{"compound": "C2 Ce1 Ru1", "space_group": "#63", "method": "PBEsol, at 300 K with vibrations", "atomic volume at 300 K with phonon contributions (PBEsol) [Å³ per atom]": 13.13}
{"compound": "L12 scandium trialuminide", "method": "PBEsol, at 300 K with vibrations", "atomic volume at 300 K with phonon contributions (PBEsol) [Å³ per atom]": 17.12}